First-principles data

* RuSi (Pm-3m, #221), Mo diffusing interstitially: r2SCAN meta-GGA (remark: not checked against measurements) true interstitial energy above the ground-state configuration on a host lattice site 0.84 eV